We ran hybrid DFT (HSE06) on substitutional Cl on the O site complexed with a native O interstitial (Cl_O–O_i) in corundum (aluminum oxide) (charge 0, spin 1/2, about C1 symmetry, nucleus: Al with 7 O at 1.86 to 2.17 Å, 1.86 Å from the atom with the most spin) (remark: this charge is never the stable one; the isotropic part lacks core polarization) and found that its principal ²⁷Al hyperfine value (smallest in size) is -31.2 MHz, its principal ²⁷Al hyperfine value (middle in size) is -32.8 MHz and its principal ²⁷Al hyperfine value (largest in size) is -34.4 MHz.
When the reaction Al(EtCp)Cl2* → Al(EtCp)Cl* + Cl* on Al-terminated NiAl(100) is calculated with RPBE//rev-vdW-DF2 (remark: this method puts whole depositions too far uphill; an adsorbate's ring lies on the surface, and has nearly left its metal), the reaction energy (each species adsorbed separately) is 0.09 eV.